Simulation summary

| crystal | space group | system | functional | remark | defect formation energy [eV] |
|---|---|---|---|---|---|
| Sn3Si4 | Cm | neutral Si vacancy (site 8 of 8), 42-atom cell, Si-rich | revPBE | doubtful: it includes the strain energy of another functional's geometry | -1.32 |
| manganese monoselenide | R-3m | neutral Se vacancy, in the selenium-rich limit, using a cell of 28 atoms | GGA-PBE | doubtful | 2.34 |